Calculated properties

Calculations on cubic La2O3 (110) covered by cubic Mo (110) with r2SCAN+rVV10 with HSE06 band edges (remark: this method failed a lab check: a barrier's change between two metals on one substrate) yield a φBn of 1.21 eV and a φBp of 3.70 eV.
Calculations on rhombohedral KLaO2 (0001) on top of orthorhombic Cu2CdGeS4 (010) with r2SCAN+rVV10 yield an interfacial work of separation of 0.258 J/m^2, a shortest nearest-neighbor distance across the interface of 3.38 angstrom and a potential step due to the interface dipole of -2.22 eV.